Calculations on BaSnTeO$_6$ [P312] with r²SCAN yield a mean Bader charge (Ba) of 1.72 e, a mean Bader charge (Sn) of 2.56 e, a mean Bader charge (Te) of 3.40 e and a mean Bader charge (O) of -1.28 e.
Calculations on La$_8$NTe$_3$S$_3$ [R$\bar{3}$m] with r²SCAN+rVV10 yield a mean Bader charge (La) of 1.39 e, a mean Bader charge (N) of -1.91 e, a mean Bader charge (Te) of -1.42 e and a mean Bader charge (S) of -1.65 e.
With r²SCAN+rVV10, we obtain for C$_8$H$_8$Cl$_2$CuN$_4$O$_8$ [C2/c] a mean Bader charge (Cu) of 1.17 e, a mean Bader charge (C) of 0.57 e, a mean Bader charge (O) of -1.06 e, a mean Bader charge (N) of -1.31 e, a mean Bader charge (H) of 0.17 e and a mean Bader charge (Cl) of 3.33 e.
With r²SCAN, we obtain for EuMg2H6 [P4/mmm] a mean Bader charge (Eu) of 1.43 e, a mean Bader charge (Mg) of 1.67 e and a mean Bader charge (H) of -0.79 e.
With r²SCAN, we obtain for La$_4$Ag$_2$ZnAl [R$\bar{3}$m] a mean Bader charge (La) of 1.21 e, a mean Bader charge (Ag) of -1.19 e, a mean Bader charge (Zn) of -1.22 e and a mean Bader charge (Al) of -1.24 e.
Calculations on TmCd$_2$SbO$_6$ [R3] with r²SCAN yield a mean Bader charge (Tm) of 2.23 e, a mean Bader charge (Cd) of 1.30 e, a mean Bader charge (Sb) of 3.07 e and a mean Bader charge (O) of -1.32 e.
Calculations on AgMgZnF$_6$ [C2/c] with r²SCAN yield a mean Bader charge (Ag) of 1.32 e, a mean Bader charge (Mg) of 1.79 e, a mean Bader charge (Zn) of 1.52 e and a mean Bader charge (F) of -0.77 e.
With r²SCAN, we obtain for Fr2Rb3AtO6 [C2/m] a mean Bader charge (Fr) of 0.85 e, a mean Bader charge (Rb) of 0.84 e, a mean Bader charge (At) of 3.21 e and a mean Bader charge (O) of -1.24 e.
With r²SCAN+U, we obtain for Cs$_3$Li$_2$CeBr$_8$ [P$\bar{3}$m1] a mean Bader charge (Cs) of 0.88 e, a mean Bader charge (Li) of 0.90 e, a mean Bader charge (Ce) of 1.97 e and a mean Bader charge (Br) of -0.80 e.
Calculations on Sr$_3$Mg$_2$Al$_4$ [C2/m] with r²SCAN yield a mean Bader charge (Sr) of 1.31 e, a mean Bader charge (Mg) of 1.16 e and a mean Bader charge (Al) of -1.56 e.
With r²SCAN, we obtain for BaIrPdGa$_2$ [P4/nmm] a mean Bader charge (Ba) of 1.27 e, a mean Bader charge (Ir) of -1.33 e, a mean Bader charge (Pd) of -0.68 e and a mean Bader charge (Ga) of 0.37 e.
With r²SCAN+rVV10, we obtain for C$_5$H$_6$O$_3$ [P2$_1$2$_1$2$_1$] a mean Bader charge (C) of 0.63 e, a mean Bader charge (H) of 0.07 e and a mean Bader charge (O) of -1.19 e.
With r²SCAN, we obtain for Na$_2$SrP$_4$O$_{12}$ [P4/nbm] a mean Bader charge (Na) of 0.90 e, a mean Bader charge (Sr) of 1.72 e, a mean Bader charge (P) of 3.86 e and a mean Bader charge (O) of -1.58 e.
Calculations on GdNi2B2C [I4/mmm] with r²SCAN yield a mean Bader charge (Gd) of 1.72 e, a mean Bader charge (Ni) of -0.13 e, a mean Bader charge (B) of 0.48 e and a mean Bader charge (C) of -2.42 e.
Calculations on Fr$_3$Cd$_2$Cl$_7$ [I4/mmm] with r²SCAN+rVV10 yield a mean Bader charge (Fr) of 0.88 e, a mean Bader charge (Cd) of 1.23 e and a mean Bader charge (Cl) of -0.73 e.
Calculations on La$_3$BiO$_2$ [I4/mmm] with r²SCAN yield a mean Bader charge (La) of 1.54 e, a mean Bader charge (Bi) of -1.74 e and a mean Bader charge (O) of -1.44 e.
Calculations on Sr$_2$Ag$_6$P$_5$ [I4/mmm] with r²SCAN yield a mean Bader charge (Sr) of 1.45 e, a mean Bader charge (Ag) of 0.11 e and a mean Bader charge (P) of -0.71 e.
With r²SCAN, we obtain for MgMn3Fe3P4 [P-6m2] a mean Bader charge (Mg) of 1.67 e, a mean Bader charge (Mn) of 0.75 e, a mean Bader charge (Fe) of 0.15 e and a mean Bader charge (P) of -1.10 e.
Calculations on Nb$_4$ZnInC$_2$ [P$\bar{6}$m2] with r²SCAN yield a mean Bader charge (Nb) of 1.25 e, a mean Bader charge (Zn) of -0.66 e, a mean Bader charge (In) of -0.54 e and a mean Bader charge (C) of -1.89 e.
With r²SCAN, we obtain for TaMn$_2$Pt$_9$ [P4/mmm] a mean Bader charge (Ta) of 1.88 e, a mean Bader charge (Mn) of 1.11 e and a mean Bader charge (Pt) of -0.46 e.
Calculations on V$_3$Ru [Immm] with r²SCAN yield a mean Bader charge (V) of 0.52 e and a mean Bader charge (Ru) of -1.57 e.
Calculations on Zr$_3$SiC$_2$ [P6$_3$/mmc] with r²SCAN yield a mean Bader charge (Zr) of 1.80 e, a mean Bader charge (Si) of -1.21 e and a mean Bader charge (C) of -2.09 e.
With r²SCAN, we obtain for Sr$_2$Ga$_2$Al [C2/m] a mean Bader charge (Sr) of 1.33 e, a mean Bader charge (Ga) of -1.52 e and a mean Bader charge (Al) of 0.38 e.
With r²SCAN+rVV10, we obtain for TcI$_3$Br [P2$_1$/m] a mean Bader charge (Tc) of 1.05 e, a mean Bader charge (I) of -0.20 e and a mean Bader charge (Br) of -0.44 e.